Calculated properties

r2SCAN gives crystalline GaAlAs<sub>2</sub> (P-4m2) with 6.8×10²⁰ cm⁻³ of S impurities at 3.12% As-site occupancy (long-range-ordered alloy, regularly spaced neutral dopants, constrained to the pristine r2SCAN cell) (remark: not checked against measurements; rough, as the carriers share unlike valleys) a mean Δa/a<sub>0</sub> (free cell) of -0.002 %, a lattice strain parallel to c on releasing the cell constraint of 0.021 %, an in-plane lattice strain (⊥ c) on relaxing the cell of -0.014 %, a linear lattice strain per unit dopant concentration of -0.03 Å³ and a computed band gap change due to dopant-induced lattice strain alone of 0.000 eV.